gaseous ClCO, name: chloroformyl radical
functional: r2SCAN-D4//ωB97X-D3(BJ)
adiabatic ionization energy: 8.46 eV

gaseous ZrF2Cl, name: chlorodifluorozirconium
functional: B2GP-PLYP-D3(BJ)//ωB97X-D3(BJ)
remark: not checked against measurements
adiabatic ionization energy: 7.93 eV
vertical electron affinity: 1.08 eV
adiabatic electron affinity: 1.13 eV
anion vertical detachment energy: 1.19 eV

gaseous CrO2HEt, name: ethylhydridodioxochromium
functional: CCSD(T)//ωB97X-D3(BJ)
remark: not checked against measurements; a large triples correction; spin-contaminated
adiabatic ionization energy (the cation is rearranged): 7.35 eV

gaseous GaCl3(PH3), name: trichloro(phosphine)gallium
functional: PBE0-D3(BJ)//ωB97X-D3(BJ)
remark: not checked against measurements; DFT may falsely share the charge between the ion's pieces
adiabatic ionization energy (the cation is in loosely held pieces): 9.66 eV

gaseous SiH2=NH, name: silanimine
functional: r2SCAN-D4//ωB97X-D3(BJ)
adiabatic ionization energy: 9.04 eV

gaseous ZnCl2(py), name: dichloro(pyridine)zinc
functional: PBE0-D3(BJ)//ωB97X-D3(BJ)
remark: not checked against measurements
adiabatic ionization energy: 9.35 eV
vertical electron affinity: 0.64 eV
adiabatic electron affinity: 1.12 eV
anion vertical detachment energy: 1.45 eV

gaseous PN, name: phosphorus mononitride
functional: r2SCAN-D4//ωB97X-D3(BJ)
remark: not checked against measurements
adiabatic ionization energy: 11.73 eV
vertical electron affinity: 0.26 eV
adiabatic electron affinity: 0.39 eV
anion vertical detachment energy: 0.43 eV

gaseous CH3NHCNCH3
functional: ωB97M-V//ωB97X-D3(BJ)
remark: not checked against measurements
adiabatic ionization energy: 5.65 eV

gaseous SiN, name: silicon mononitride
functional: r2SCAN-D4//ωB97X-D3(BJ)
adiabatic ionization energy: 10.22 eV

gaseous VOCl, name: chlorooxovanadium
functional: B2GP-PLYP-D3(BJ)//ωB97X-D3(BJ)
remark: not checked against measurements
adiabatic ionization energy: 8.55 eV
vertical electron affinity: 1.51 eV
adiabatic electron affinity: 1.65 eV
anion vertical detachment energy: 1.72 eV

gaseous Pt(OH)2, name: dihydroxoplatinum
functional: ωB97M-V//ωB97X-D3(BJ)
remark: not checked against measurements; a ground state's spin is unsure
adiabatic ionization energy: 9.65 eV
vertical electron affinity: 2.17 eV
adiabatic electron affinity: 2.44 eV

gaseous IrS2, name: iridium disulfide
functional: PBE0-D3(BJ)//ωB97X-D3(BJ)
remark: not checked against measurements; a ground state's spin is unsure
adiabatic ionization energy (the cation is rearranged): 8.85 eV

gaseous In(NEtMe)2, name: bis(ethylmethylamido)indium
functional: B2GP-PLYP-D3(BJ)//ωB97X-D3(BJ)
remark: not checked against measurements; the ion is at best metastable
adiabatic ionization energy: 5.99 eV

gaseous TiCl4, name: titanium tetrachloride
functional: PBE0-D3(BJ)//ωB97X-D3(BJ)
remark: not checked against measurements
adiabatic ionization energy: 11.15 eV
vertical electron affinity: 2.29 eV
adiabatic electron affinity: 2.84 eV
anion vertical detachment energy: 3.28 eV

gaseous SiCl3OSiCl2
functional: ωB97M-V//ωB97X-D3(BJ)
remark: not checked against measurements
adiabatic ionization energy (the cation is rearranged): 7.03 eV

gaseous (CH3)2CCHCCH2
functional: ωB97M-V//ωB97X-D3(BJ)
remark: not checked against measurements
adiabatic ionization energy: 6.51 eV

gaseous CrOBr3, name: tribromooxochromium
functional: PBE0-D3(BJ)//ωB97X-D3(BJ)
remark: not checked against measurements; the double hybrid and the other functionals disagree; a ground state's spin is unsure
adiabatic ionization energy: 9.60 eV

gaseous GeH2(NEtMe), name: (ethylmethylamido)dihydridogermanium
functional: ωB97M-V//ωB97X-D3(BJ)
remark: not checked against measurements
adiabatic ionization energy: 6.37 eV

gaseous GaH2(NH2), name: amidodihydridogallium
functional: ωB97M-V//ωB97X-D3(BJ)
remark: not checked against measurements
adiabatic ionization energy: 9.16 eV

gaseous CrO2Br2, name: dibromodioxochromium
functional: CCSD(T)//ωB97X-D3(BJ)
remark: not checked against measurements; a large triples correction; spin-contaminated
adiabatic ionization energy (the cation is rearranged): 11.32 eV
adiabatic electron affinity: 3.66 eV
anion vertical detachment energy: 3.81 eV

gaseous Nb(NtBu)H2, name: (tert-butylimido)dihydridoniobium
functional: ωB97M-V//ωB97X-D3(BJ)
remark: not checked against measurements; a ground state's spin is unsure
adiabatic ionization energy (the cation is rearranged): 6.86 eV

gaseous GeF2I2, name: difluorodiiodogermane
functional: PBE0-D3(BJ)//ωB97X-D3(BJ)
remark: not checked against measurements
adiabatic ionization energy: 9.91 eV
adiabatic electron affinity: 2.44 eV

gaseous Mg(NEtMe), name: (ethylmethylamido)magnesium
functional: ωB97M-V//ωB97X-D3(BJ)
remark: not checked against measurements
adiabatic ionization energy (the cation is rearranged): 6.52 eV

gaseous RhOCl, name: chlorooxorhodium
functional: PBE0-D3(BJ)//ωB97X-D3(BJ)
remark: not checked against measurements; a ground state's spin is unsure
adiabatic ionization energy: 9.93 eV